Simulation summary

Compound  Space group  experimental value  Theory  Result
Ta₂O₅  C2/m  Ta2O5 (phase not stated): refractive index 2.27 (at 488 nm), electronic permittivity 4.8  r2SCAN+rVV10 shifted to the HSE06 gap  refractive index at long wavelengths 2.09; electronic permittivity 4.35; refractive index at 589 nm 2.15; birefringence at long wavelengths 0.257; birefringence at 589 nm 0.298; Abbe number 25
Sc₃CuGa₃Ge₂  P-62m  -  r2SCAN meta-GGA  electrons per atom (filled shells, Ga 4p) 2.4; band centre from the Fermi level (filled shells, Ga 4p) -3.99 eV; electrons per atom (filled shells, Ge 4s) 1.3; band centre from the Fermi level (filled shells, Ge 4s) -9.23 eV; electrons per atom (filled shells, Ge 4p) 3.1; band centre from the Fermi level (filled shells, Ge 4p) -3.40 eV
Tl4BiBr7  C2/m  -  r2SCAN+rVV10  field gradient Vzz (Bi) 23.8 ×10²¹ V/m²; field gradient's asymmetry (Bi) 0.49; quadrupole coupling size (Bi) 243 MHz; highest NQR line (Bi) 39.7 MHz
K₅CuAs₂  P6₃/mmc  -  r2SCAN+rVV10 shifted to the HSE06 gap  refractive index at 589 nm (across c) 2.70; refractive index at 589 nm (along c) 3.86
SrBi6V4O20  P-1  -  HSE06 hybrid DFT  calculated least direct gap 4.14 eV; calculated band gap with spin-orbit coupling 3.80 eV; calculated least direct gap with spin-orbit coupling 3.84 eV
K₂Ti(O₂)F₄·H₂O  P2₁/c  -  r2SCAN meta-GGA  electrons per atom (filled shells, H 1s) 0.3; band centre from the valence band top (filled shells, H 1s) -7.74 eV; electrons per atom (filled shells, F 2p) 5.6; band centre from the valence band top (filled shells, F 2p) -4.10 eV
CuAsF₅  C2/c  -  r2SCAN+rVV10  elastic constant (C11) 64.3 GPa; elastic constant (C12) 17.7 GPa; elastic constant (C13) 36.8 GPa; elastic constant (C22) 34.9 GPa; elastic constant (C23) 8.7 GPa; elastic constant (C33) 67.9 GPa
Hf₅Te₈  C2/m  -  r2SCAN+rVV10  formation energy -0.94 eV per atom
Sc3Ru2Pt  P-3m1  -  r2SCAN meta-GGA  shear modulus 72.7 GPa; Young's modulus 189 GPa; Poisson ratio 0.30; density 8.87 g/cm³; hydrostatic bulk modulus 157 GPa; universal anisotropy index 0.10
Mg2(SO3)(SO4)  P-1  -  r2SCAN+SOC  r2SCAN gap with the coupling 5.57 eV
V₃AuN  Imma  -  r2SCAN meta-GGA  states at the Fermi level 0.54 per eV per atom
La₄Ni₂Hg₃  P2/m  -  r2SCAN meta-GGA  width of hyperbolic range 0.00 eV; mean interband ε2 from 800 to 2500 nm 42
Cs₂RbAl₃F₁₂  R-3m  -  r2SCAN meta-GGA  mean Bader charge (Cs) 0.95 e; mean Bader charge (Rb) 0.91 e; mean Bader charge (Al) 2.64 e; mean Bader charge (F) -0.89 e
olivine-type CaYbInS₄  -  -  r2SCAN+rVV10 shifted to the HSE06 gap  calculated onset above band gap 0.00 eV; onset of direct absorption at 10 per μm 2.24 eV; direct absorption at 589 nm 0.00 per μm; efficiency of an ideal solar cell 0.5 μm thick by direct absorption 18.4 %
FeNi5Al2  Pbam  -  r2SCAN meta-GGA  magnetisation 0.53 T; spin polarisation at Fermi level -56 %
C₁₂H₁₁NO₃S₂  P2₁  -  r2SCAN+rVV10  elastic constant (C11) 14.9 GPa; elastic constant (C12) 8.6 GPa; elastic constant (C13) 5.5 GPa; elastic constant (C22) 18.7 GPa; elastic constant (C23) 9.2 GPa; elastic constant (C33) 14.5 GPa